First-principles data

We ran DFT-PBEsol on Y6GaSi2 in P-62m and found that its shear modulus G is 31 GPa and its Young's modulus of elasticity is 81 GPa. When Sc7Ge2Te2 in Imm2 is calculated with DFT-r2SCAN, the heat of formation is -0.91 eV/atom. When CuCd2GaTe4 in I-4 (temperature: 300) is calculated with r²SCAN+rVV10, the κ_L along c at 300 K (r2SCAN-BTE) is 4.45 W/(m K). We ran DFT-r2SCAN on orthorhombic MnNiGe and found that its heat of formation is -0.32 eV/atom. When Sn4Se4Br in I4/m is calculated with r²SCAN+rVV10, the intraband plasma frequency for a-axis polarisation is 1.67 eV, the b-axis plasma frequency is 1.67 eV, the plasma energy along the c direction is 4.67 eV and the ħω_p (largest principal component) is 4.67 eV. We ran Eliashberg theory (on r²SCAN's linear response, with PBEsol's spin-orbit correction) on ZrTaC2 in R-3m and found that its clean-limit coherence length (r2SCAN, with any SOC correction) is 158 nm, its λ⟨ω²⟩ (r2SCAN, with any SOC correction) is 1246 meV² and its logarithmic average phonon frequency ω_log is 30.0 meV. We ran DFT-HSE06 on ordered Rb1.5Na0.5Te in Pmn2_1 (carriers: holes) and found that its non-SOC HSE06 hole mass m_h along the lowest-mass direction is 3.50 m_0, its HSE06 hole effective mass along the heaviest direction without SOC is 11.55 m_0, its assured HSE06 hole DOS effective mass without spin-orbit coupling is 6.27 m_0, its N_v*K* for holes (HSE06 without SOC) is 1.5, its assured p-type complexity factor (non-SOC HSE06) is 1.5 and its minimum vertical VB1–VB2 splitting near the valence band edge (HSE06, no SOC) is 0.00 eV. We ran Boltzmann equation in PET-MAD, on a structure that the potential relaxed and DFT didn't on HgSnAs2 in I-42d (temperature: 300, grain: 20) (remark: without scattering by electrons) and found that its lattice contribution to the thermal conductivity along b at 300 K (Boltzmann transport, ML interatomic potential) is 2.69 W/(m K), its c-axis lattice thermal conductivity at 300 K from the Boltzmann transport equation with a machine-learned potential is 2.69 W/(m K) and its average lattice thermal conductivity at 300 K for a grain size of 20 nm (BTE, machine-learning potential) is 0.83 W/(m K). We ran DD-r²SCANH on Tm3B5O12 in Pmna (remark: 4f levels left out) and found that its bandgap difference (lowest direct − fundamental, DD-r2SCANH) is 0.08 eV. When LiCaAs in Pnma is calculated with DFT-r2SCAN, the calculated smallest direct band-gap energy E_g,dir is 1.55 eV. When ZnNiGe2O6 in R3 (temperature: 300) is calculated with Boltzmann equation in r²SCAN+U (remark: without scattering by spins), the r2SCAN+U BTE lattice thermal conductivity κ_lat at 300 K, averaged over x, y and z is 11.45 W/(m K), the lattice thermal conductivity along the least conductive direction at 300 K (BTE, r2SCAN+U) is 9.84 W/(m K) and the r2SCAN+U Boltzmann-transport phonon thermal conductivity anisotropy factor (highest/lowest direction) at T = 300 K is 1.24. When CaCo2F6 in P-31m (temperature: 300) is calculated with Boltzmann equation in PET-OMat, on a structure that the potential relaxed and DFT didn't, the avg. phonon linewidth/frequency (300 K, BTE, ML potential) is 2.50 %, the κ_C/(κ_P + κ_C) at 300 K (phonon BTE, ML potential) is 8.65 %, the fraction of the scattering of heat-carrying phonons arising from four-phonon (4ph) processes at 300 K in a Boltzmann transport calculation with a machine learning interatomic potential (MLIP) is 7.8 % and the Λ at κ_cum/κ_L = 0.5 (MLP-based phonon BTE, 300 K) is 16.4 nm.